At the r²SCAN level, orthorhombic Pb<sub>5</sub>STe<sub>2</sub>Se<sub>2</sub> (Imm2, #44) (+1% uniaxial strain along [010]) shows an average volume per atom of 31.3 Å^3/atom.
At the GGA-PBEsol level, orthorhombic NiFe<sub>13</sub> (Amm2, #38) (-1.5% biaxial strain in the (100) plane) (remark: doubtful) shows an average volume per atom of 9.7 Å^3/atom.